Calculated properties

r2SCAN + a Boltzmann size-effect model predicts that C49 hafnium disilicide (Cmcm, No. 63) ((001) single crystal, in-plane transport perpendicular to [100], fully diffuse surface scattering (p = 0)) (remark: not checked against measurements; its bulk resistivity comes from a calculation that missed its lab check) has a square-wire resistivity at 295 K (5 nm wide) of 130 μΩ cm, a square-wire resistivity at 295 K (10 nm wide) of 83.0 μΩ cm and a square-wire resistivity at 295 K (20 nm wide) of 59.0 μΩ cm.
DFT-r2SCAN gives an O atom (bonded to 3 In; 1.97 Å from the defect) at an O vacancy (charge +2; the missing O was bonded to 3 In and 1 Zn; nearest metals In at 2.4 Å, In at 2.6 Å, Zn at 2.8 Å, In at 3.2 Å and Zn at 3.3 Å) in low-density a-InGaZnO4 (ρ = 5.24 g/cm³) (remark: not checked against measurements; a learned potential made the glass; includes a lasting rearrangement of the glass; without the cell's charged background, about 0.2 eV higher per unit of positive charge; with the core hole its sign may differ) an initial-state O 1s binding-energy shift (relative to its element's mean in the defect-free film) of -0.11 eV and an initial-state O 1s binding-energy shift (relative to the same atom without the defect) of 0.06 eV.
transition-state theory on r2SCAN+rVV10 predicts that the reaction Si-O + H2O → Si-OH + H-O of one molecule with one Si-O bond in amorphous HfSiO4 (at one 1.62 Å bond picked as typical, with the attacked Si bonded to 4 O, and the leaving O to 2 Si at an angle of 140° to the bond) (remark: not checked against measurements; a learned potential made the glass; other bonds change too; the search is unsure in glasses with a metal; the highest of 2 saddles; includes the molecule's move from another atom, where it may react more easily; rough, as the saddle's unstable mode wasn't resolved; no tunnelling or back reaction) has a log10 of the rate constant in s⁻¹ (once the molecule is beside the bond, 400 °C) of -8.4 and a log10 of the rate constant in s⁻¹ (once the molecule is beside the bond, 900 °C) of 0.3.
r2SCAN+rVV10 gives a rocksalt-structured MgO/CaO superlattice with (001) interfaces (P4/mmm symmetry, alternating blocks of 3 and 1 cation planes, mechanically free) (remark: not checked against measurements) a calculated band gap of 4.65 eV.
r2SCAN+rVV10 gives the reaction HfCp2Me2 → C12H15Hf* + H* (by C-H scission; HfCp2Me2 = bis(cyclopentadienyl)dimethylhafnium) on clean Ru(0001) surface (1.01 nm² supercell) (remark: this method missed its lab check on barriers; a lower path may exist) an activation barrier (from the adsorbed state) of 0.57 eV and a transition-state energy (relative to the separated reactants) of -1.39 eV.
optB88-vdW//rev-vdW-DF2 gives the reaction Ru(PF3)* → Ru* + PF3* on Ru/Si-terminated CsCl-type RuSi(110) (remark: this method puts whole depositions too far uphill) a reaction energy (each species adsorbed separately) of 0.14 eV.
rev-vdW-DF2//r2SCAN+rVV10 gives the etch step (*O)3Si(OH) + HF(g) + MeOH(g) → (*O)3SiF + CH3OH(g) + H2O(g) (HF replacing OH, with MeOH as the proton's relay) on OH-terminated α-cristobalite SiO2(101) (4.9 single silanols/nm²) (1.63 nm² surface cell) (remark: r2SCAN+rVV10 missed its lab check on barriers) an activation barrier (from the adsorbed state) of 0.89 eV, a transition-state energy (relative to the separated reactants) of -0.45 eV, a reverse barrier (from the adsorbed products) of 0.89 eV and an overall barrier (largest rise from any state to a later one, desorption included) of 1.04 eV.
transition-state theory on r2SCAN-D4//PBE0-D3(BJ) predicts that the gas-phase reaction TaF5 + SiH4 → TaHF4 + SiH3F (remark: not checked against measurements) has a log10 of the rate per molecule in s⁻¹ under 100 Pa of the co-reactant (200 °C) of -4.8, a log10 of the rate per molecule in s⁻¹ under 100 Pa of the co-reactant (300 °C) of -3.4 and a log10 of the rate per molecule in s⁻¹ under 100 Pa of the co-reactant (400 °C) of -2.4.
r2SCAN+rVV10 predicts that freestanding 1T-SnSe2 monolayer with one Sb adatom (remark: depends on the cell's size; not checked against measurements) has a binding energy of the free neutral atom to the sheet (positive if bound) of 1.79 eV.
ωB97M-V//ωB97X-D3(BJ) gives the gas-phase dissociation SiI(NMe2) → Si(NMe2) + I (remark: not checked against measurements) a bond dissociation energy at 0 K of 3.01 eV.
rev-vdW-DF2 predicts that an ordered monolayer of the thiol C11H24OS (R-SH → RS* + H*, R = 11-hydroxyundecyl, H* on a surface anion) on unmodified Cu2O (111) surface (remark: not checked against measurements; a non-stoichiometric surface may be more stable; a small difference, which magnifies errors; at one density or more, the molecules pull a cation off the surface, and may etch it; at one density or more, includes a rearrangement of the surface) has a reaction energy per added molecule (on going from 3.23 to 4.84 per nm², negative if favourable) of -2.8 eV.
optB88-vdW//rev-vdW-DF2 gives the loss of one H atom from adsorbed CH3O to the Mo(111) surface, leaving HCHO* and H* (remark: the same calculation in rev-vdW-DF2 missed its lab check) an activation barrier from the adsorbed reactant of 0.74 eV.
PBE0-D3(BJ)//ωB97X-D3(BJ) gives the gas-phase dissociation CHF2OCH3 → CHF2O + CH3 (parent molecule: difluoromethyl methyl ether) (remark: not checked against measurements) a bond dissociation energy at 0 K of 3.73 eV.
ωB97X-D3(BJ) predicts that gaseous ZnH(NiPr2)⁺ (doublet, cation of: (diisopropylamido)hydridozinc) has a Hirshfeld charge on the Zn atom of 0.55 e, a Hirshfeld charge on the lone H on the central Zn of -0.10 e, a Hirshfeld charge on the diisopropylamido ligand of 0.55 e, a Hirshfeld spin population on the Zn atom of 0.04, a Hirshfeld spin population on the lone H on the central Zn of -0.01 and a Hirshfeld spin population on the diisopropylamido ligand of 0.96.
RPBE//rev-vdW-DF2 predicts that the elementary step COOH* + * → CO* + OH* on Co(0001) (remark: not checked against measurements) has a reaction energy (each species adsorbed separately) of -0.93 eV.
ωB97M-V//ωB97X-D3(BJ) gives gaseous TeMe(NCO) (name: (isocyanato)(methyl)tellurium) (remark: not checked against measurements) a vertical ionization energy of 8.30 eV, an adiabatic ionization energy of 8.18 eV, a vertical electron affinity of 0.15 eV, an adiabatic electron affinity of 1.41 eV and an anion vertical detachment energy of 2.78 eV.
ωB97M(2)//PBE0-D3(BJ) predicts that the gas-phase reaction Zr(NMe2)4 + HF → ZrF(NMe2)3 + HNMe2 (remark: not checked against measurements; the reactants first form a complex; the barrier from the reactants' complex may be much higher) has an activation enthalpy at 298 K (one step, from separated reactants) of -49.3 kJ/mol.
DFT-HSE06 predicts that the Mn_i defect in bixbyite indium sesquioxide (minimum-energy geometry along the jump path) (remark: depends on the cell's size; a rival form or path lies close; the supercell may bias an open shell's anisotropy; not checked against measurements) has a lowest principal value of the elastic dipole (positive if it expands the crystal) (charge +3, Fermi level at the valence band top) of 7.7 eV, a middle principal value of the elastic dipole (positive if it expands the crystal) (charge +3, Fermi level at the valence band top) of 13.8 eV and a highest principal value of the elastic dipole (positive if it expands the crystal) (charge +3, Fermi level at the valence band top) of 19.2 eV.
DFT-HSE06 gives La_Ta in an amorphous-Ta2O5 stack between TiN(001) electrodes carrying 5.2×10¹⁴ additional O per cm² (in a-Ta2O5, 10.3 Å from the outermost atomic plane of the electrode at interface 1, coordinated by 7 O, 8.6×10¹³ cm⁻²) (remark: one site in one model; includes a wider rearrangement of the stack; a lone defect's would differ; a hybrid's energy for a metal is a doubtful reference; not checked against measurements) a formation energy at the electrode's Fermi level (against double hcp La and bcc Ta) of -1.09 eV.
transition-state theory on HSE06-D3(BJ)//r2SCAN+rVV10 gives the ligand transfer F* + SiCl2(CH3)2 → Cl* + SiFCl(CH3)2, which hands Cl to a top Zr atom (originally bonded to 6 F) on β-ZrF4 (100) surface (1.54 nm² surface cell) (remark: r2SCAN+rVV10 missed its lab check on barriers) a log10 of the rate of crossing the barrier in s⁻¹ (from the gas at 1 Torr, per free site, 150 °C) of -3.3, a log10 of the rate of crossing the barrier in s⁻¹ (from the gas at 1 Torr, per free site, 250 °C) of -2.7, a log10 of the rate of crossing the barrier in s⁻¹ (from the gas at 1 Torr, per free site, 350 °C) of -2.3, a log10 of the rate constant of crossing the barrier in s⁻¹ (from the adsorbed state, 150 °C) of -0.3, a log10 of the rate constant of crossing the barrier in s⁻¹ (from the adsorbed state, 250 °C) of 2.1 and a log10 of the rate constant of crossing the barrier in s⁻¹ (from the adsorbed state, 350 °C) of 3.7.
RPBE//rev-vdW-DF2 gives SiHCH2CHCH2* → CH2CHCH2* + SiH* over the Si-terminated (011) facet of PtSi (b < a < c) (remark: not checked against measurements) a reaction energy (each species adsorbed separately) of 0.31 eV.
r2SCAN+rVV10 predicts that non-polar orthorhombic (Pbcn) HfO2 with N on 3.12% of the anion sites and compensating vacancies on 1.56% of the O sites (no applied stress or strain, modeled with a Hf32O61N2 cell) has a volume per cation site of 36.45 Å³.
DFT-PBEsol predicts that the band of the antisymmetric C-H stretch of CH3 bonded to Si (6 modes per cell) at the reacting site after the step O-H* + SiMe3Cl → O-SiMe3* + HCl on hydroxylated α-Al2O3(0001), with 15.3 bridging OH per nm² (1.4 nm² cell) (remark: not checked against measurements; the product may have lower forms) has an infrared intensity (per cell, field normal to the surface) of 16 km/mol.
ωB97M-V//ωB97X-D3(BJ) predicts that dissociative electron attachment to gas-phase AsHI yielding H⁻ and AsI (remark: not checked against measurements) has a thermochemical threshold energy at 0 K of 1.99 eV.
DFT-r2SCAN gives an O atom (neighbours Zn at 1.97 Å (which has 4 O), In at 2.13 Å (5 O), In at 2.20 Å (4 O), In at 2.25 Å (6 O); 3.09 Å from the defect) at an O vacancy holding one H (charge 0; as H on metal; the missing O was bonded to 2 In and 1 Zn; nearest metals Zn at 1.8 Å, In at 2.1 Å, In at 2.4 Å, Zn at 2.9 Å and Ga at 3.6 Å) in amorphous indium gallium zinc oxide with an atomic ratio of In:Ga:Zn = 2:1:2 (remark: a learned potential made the glass; this form is never the stable one in HSE06) a net s spin on the atom (in its PAW sphere) of 0.009 electrons and a net p spin on the atom (in its PAW sphere) of 0.109 electrons.
PBEsol on r2SCAN geometries gives one Co interstitial in hydrogenated amorphous silicon carbide, a-SiC:H, at 42% H (most stable site in each amorphous cell, cell-averaged) (remark: not checked against measurements; the glass is a bond-switching model; this method may prefer other sites) a transition level above valence band (+1/0) of 0.37 eV.
LAK on r2SCAN geometries gives an O atom (bonded to 3 Ga; 3.00 Å from the defect) at an O vacancy holding one H (charge +1; as H on metal; the missing O was bonded to 1 In and 2 Ga; nearest metals Ga at 1.9 Å, Ga at 2.0 Å, In at 2.3 Å, In at 3.3 Å and Ga at 3.5 Å) in amorphous ternary oxide containing indium and gallium in a mole ratio of 1 to 2 (remark: such values missed their lab check; a learned potential made the glass) a quadrupole coupling C_Q of ¹⁷O of 6.22 MHz.
RPBE//rev-vdW-DF2 gives the loss of one H atom from adsorbed COOH to the Ir(211) surface, leaving CO2* and H* (remark: not checked against measurements) a reaction energy (each species adsorbed separately) of -0.02 eV.
B2GP-PLYP-D3(BJ)//ωB97X-D3(BJ) predicts that the gas-phase dissociative electron attachment e⁻ + PH(NMe2) → P(NMe2) + H⁻ (remark: not checked against measurements) has a thermochemical threshold energy at 0 K of 2.61 eV.
transition-state theory on PBE0-D3(BJ) predicts that the gas-phase reaction AlH2(NHtBu) → AlH2(NH2) + Me2C=CH2 (remark: not checked against measurements) has a log10 of the high-pressure rate constant in s⁻¹ (200 °C) of -19.7, a log10 of the high-pressure rate constant in s⁻¹ (300 °C) of -13.9 and a log10 of the high-pressure rate constant in s⁻¹ (400 °C) of -9.8.
HSE06-D3(BJ)//r2SCAN+rVV10 predicts that a neutral C atom on N's site in clean (11-20) surface of AlN (1.07 nm² supercell) (remark: its k-points omit Γ, so the gap may be too wide) has a calculated gap of the thin slab with its surface states (with C in the fifth atomic layer) of 1.74 eV, a highest occupied level of the slab (with C in the fifth atomic layer, relative to vacuum) of -6.31 eV and a lowest unoccupied level of the slab (with C in the fifth atomic layer, relative to vacuum) of -4.57 eV.
RPBE on rescaled r2SCAN geometries gives the V_N–H complex in AlTiN2 (I41/amd, No. 141) (H coordination: 3 Ti + 3 Al) (remark: not checked against measurements) a binding energy of interstitial H to the vacancy (positive if they attract, without zero-point energy) of 2.35 eV and a binding energy of interstitial H to the vacancy (positive if they attract, with zero-point energy from r2SCAN) of 2.48 eV.